DFT results

Task: estimate the PW6B95-D3(BJ)//ωB97X-D3(BJ) result for the oxidative addition Ni(PF3)3(g) + CH3CH2I(g) → Ni(C2H5)I(PF3)3(g) (remark: the same calculation in ωB97M-V missed its lab check on activation energies; backside and radical paths weren't searched).
Answer: activation enthalpy at 298 K relative to the separated reactants on the singlet surface 50.6 kJ/mol

Q: What does PW6B95-D3(BJ)//ωB97X-D3(BJ) give for the gas-phase protolysis NbI5 + CH3CH(CH3)OH → Nb(CH3CH(CH3)O)I4 + HI (remark: the same calculation in ωB97M-V missed its lab check on activation energies)?
A: The activation enthalpy at 298 K relative to the separated reactants on the singlet surface is -1.5 kJ/mol.

Q: What does PW6B95-D3(BJ)//ωB97X-D3(BJ) give for the gas-phase protolysis SiH(N(CH3)2)3 + HCl → SiHCl(N(CH3)2)2 + HN(CH3)2 (remark: the same calculation in ωB97M-V missed its lab check on activation energies)?
A: The activation enthalpy at 298 K relative to the separated reactants on the singlet surface is -2.3 kJ/mol.

Task: estimate the PW6B95-D3(BJ)//ωB97X-D3(BJ) result for the gas-phase protolysis MoF6 + CH3SH → Mo(CH3S)F5 + HF (remark: the same calculation in ωB97M-V missed its lab check on activation energies).
Answer: activation enthalpy at 298 K relative to the separated reactants on the singlet surface 52.9 kJ/mol

Task: estimate the PW6B95-D3(BJ)//ωB97X-D3(BJ) result for the gas-phase oxidative addition of GeH4 to Ir(acac)(CO)2 to give IrH(GeH3)(acac)(CO)2 (acac: acetylacetonate) (remark: the same calculation in ωB97M-V missed its lab check on activation energies).
Answer: activation enthalpy at 298 K relative to the separated reactants on the singlet surface 72.4 kJ/mol

Q: What does r2SCAN-D4//ωB97X-D3(BJ) give for the vapor-phase ligand metathesis of MoH(O)2I with SiH4 giving MoH2(O)2 and SiH3I (remark: not checked against measurements; the saddle lies below the separated products)?
A: The activation enthalpy at 298 K relative to the separated reactants on the singlet surface is 76.9 kJ/mol.

Task: estimate the PBE0-D3(BJ)//ωB97X-D3(BJ) (ωB97X-V for some structures) result for the gas-phase protolysis Ni(dmap)2 + CH3OH → Ni(CH3O)(dmap) + Hdmap (Hdmap: 1-dimethylamino-2-propanol, dmap: 1-dimethylamino-2-propoxide) (remark: the same calculation in ωB97M-V missed its lab check on activation energies; the saddle lies below the separated products).
Answer: Δ‡H at 298 K (triplet PES, referenced to separated reactants) -40.9 kJ/mol

Task: estimate the PW6B95-D3(BJ)//ωB97X-D3(BJ) result for the gas-phase protolysis Sc(Me-amd)Cp2 + N2H4 → Sc(Me-amd)(NH2NH)Cp + CpH (Me-amd: N,N'-dimethylacetamidinate) (remark: the same calculation in ωB97M-V missed its lab check on activation energies).
Answer: activation enthalpy at 298 K relative to the separated reactants on the singlet surface 93.3 kJ/mol